DFT results

With r2SCAN+rVV10, we obtain for Sr$_{6}$P$_{3}$F (space group Cmc2$_{1}$) a n(P 3p) per atom summed over filled states of 4.9, a centroid of the occupied P 3p PDOS (E$_{F}$ = 0) of -2.54 eV, a n(F 2p) per atom summed over filled states of 5.8 and a centroid of the occupied F 2p PDOS (E$_{F}$ = 0) of -7.84 eV.
Calculations on ordered Sr$_{0.5}$Ca$_{0.5}$NiAs (space group P$\bar{3}$m1) with r²SCAN yield a n(Ni 3d) per atom summed over filled states of 9.0, a centroid of the occupied Ni 3d PDOS (E$_{F}$ = 0) of -1.48 eV, a n(As 4s) per atom summed over filled states of 1.7, a centroid of the occupied As 4s PDOS (E$_{F}$ = 0) of -11.06 eV, a n(As 4p) per atom summed over filled states of 4.4 and a centroid of the occupied As 4p PDOS (E$_{F}$ = 0) of -3.09 eV.
With r²SCAN, we obtain for InY$_{5}$Si$_{2}$ (space group I4/mcm) a n(Si 3p) per atom summed over filled states of 3.1 and a centroid of the occupied Si 3p PDOS (E$_{F}$ = 0) of -2.36 eV.
Calculations on Ta$_{12}$Li$_{3}$O$_{31}$ (space group Pm) with r²SCAN yield a n(Ta 5d) per atom summed over filled states of 2.3, a centroid of the occupied Ta 5d PDOS (E$_{F}$ = 0) of -5.12 eV, a n(O 2p) per atom summed over filled states of 4.9 and a centroid of the occupied O 2p PDOS (E$_{F}$ = 0) of -3.86 eV.
With r2SCAN+rVV10, we obtain for Nb$_{3}$Ga$_{2}$S$_{6}$ (space group R32) a n(Ga 4s) per atom summed over filled states of 1.7, a centroid of the occupied Ga 4s PDOS (E$_{F}$ = 0) of -3.90 eV, a n(Ga 4p) per atom summed over filled states of 1.2, a n(Nb 4d) per atom summed over filled states of 4.1, a n(S 3p) per atom summed over filled states of 4.4 and a centroid of the occupied S 3p PDOS (E$_{F}$ = 0) of -3.71 eV.
With r²SCAN, we obtain for Ni$_{4}$Ti$_{3}$Si$_{4}$ (space group Immm) a n(Ti 3d) per atom summed over filled states of 3.0, a centroid of the occupied Ti 3d PDOS (E$_{F}$ = 0) of -2.27 eV, a n(Ni 3d) per atom summed over filled states of 8.9, a centroid of the occupied Ni 3d PDOS (E$_{F}$ = 0) of -2.74 eV, a n(Si 3p) per atom summed over filled states of 3.2 and a centroid of the occupied Si 3p PDOS (E$_{F}$ = 0) of -4.04 eV.
With r²SCAN, we obtain for NbHfBi$_{3}$O$_{9}$ (space group P2$_{1}$) a n(Bi 6s) per atom summed over filled states of 1.8, a mean energy of the filled bismuth 6s states measured from the valence band edge of -7.88 eV, a n(Bi 6p) per atom summed over filled states of 1.3, a mean energy of the filled bismuth 6p states measured from the valence band edge of -3.39 eV, a n(Hf 5d) per atom summed over filled states of 1.7 and a mean energy of the filled hafnium 5d states measured from the valence band edge of -3.26 eV.
Calculations on Al$_{3}$HfSc$_{2}$ (space group Imma) with r²SCAN yield a n(Sc 3d) per atom summed over filled states of 1.9, a centroid of the occupied Sc 3d PDOS (E$_{F}$ = 0) of -1.65 eV, a n(Hf 5d) per atom summed over filled states of 3.2, a centroid of the occupied Hf 5d PDOS (E$_{F}$ = 0) of -1.97 eV, a n(Al 3p) per atom summed over filled states of 2.4 and a centroid of the occupied Al 3p PDOS (E$_{F}$ = 0) of -2.71 eV.
Calculations on YRuGa2 (space group Pnma) with r²SCAN yield a n(Y 4d) per atom summed over filled states of 2.0, a centroid of the occupied Y 4d PDOS (E$_{F}$ = 0) of -2.58 eV, a n(Ru 4d) per atom summed over filled states of 7.5, a centroid of the occupied Ru 4d PDOS (E$_{F}$ = 0) of -2.34 eV, a n(Ga 4s) per atom summed over filled states of 1.0 and a centroid of the occupied Ga 4s PDOS (E$_{F}$ = 0) of -7.11 eV.
Calculations on MoVTa$_{3}$Se$_{10}$ (space group R3m) with r2SCAN+rVV10 yield a n(Ta 5d) per atom summed over filled states of 3.9, a n(V 3d) per atom summed over filled states of 3.8, a centroid of the occupied V 3d PDOS (E$_{F}$ = 0) of -2.30 eV, a n(Mo 4d) per atom summed over filled states of 5.2, a centroid of the occupied Mo 4d PDOS (E$_{F}$ = 0) of -2.87 eV and a n(Se 4p) per atom summed over filled states of 4.3.
With r²SCAN, we obtain for Y3RuGe3 (space group C2/m) a n(Ge 4p) per atom summed over filled states of 2.9 and a centroid of the occupied Ge 4p PDOS (E$_{F}$ = 0) of -2.77 eV.
With r²SCAN, we obtain for Sn$_{2}$Zr$_{3}$Sc (space group P$\bar{4}$m2) a n(Sn 5p) per atom summed over filled states of 3.2 and a centroid of the occupied Sn 5p PDOS (E$_{F}$ = 0) of -2.55 eV.
Calculations on Ag$_{3}$Br$_{3}$F (space group Cmcm) with r2SCAN+rVV10 yield a n(Ag 4d) per atom summed over filled states of 9.8, a centroid of the occupied Ag 4d PDOS (E$_{F}$ = 0) of -2.72 eV, a n(Br 4p) per atom summed over filled states of 5.4, a centroid of the occupied Br 4p PDOS (E$_{F}$ = 0) of -2.87 eV, a n(F 2p) per atom summed over filled states of 5.7 and a centroid of the occupied F 2p PDOS (E$_{F}$ = 0) of -3.59 eV.
Calculations on MnBaF$_{5}$ (space group P2$_{1}$2$_{1}$2$_{1}$) with r2SCAN+U yield a n(Ba 5p) per atom summed over filled states of 6.0, a mean energy of the filled barium 5p states measured from the valence band edge of -10.67 eV, a n(Mn 3d) per atom summed over filled states of 4.8, a mean energy of the filled manganese 3d states measured from the valence band edge of -3.82 eV, a n(F 2p) per atom summed over filled states of 5.7 and a mean energy of the filled fluorine 2p states measured from the valence band edge of -3.78 eV.
Calculations on CuSr$_{2}$LiN$_{2}$ (space group P4$_{2}$/mnm) with r²SCAN yield a n(Cu 3d) per atom summed over filled states of 9.5, a mean energy of the filled copper 3d states measured from the valence band edge of -2.81 eV, a n(N 2p) per atom summed over filled states of 4.8 and a mean energy of the filled nitrogen 2p states measured from the valence band edge of -1.99 eV.
With r²SCAN, we obtain for Rh$_{2}$SrO$_{4}$ (space group Pmmn) a n(Rh 4d) per atom summed over filled states of 7.3, a mean energy of the filled rhodium 4d states measured from the valence band edge of -2.42 eV, a n(O 2p) per atom summed over filled states of 5.0 and a mean energy of the filled oxygen 2p states measured from the valence band edge of -4.46 eV.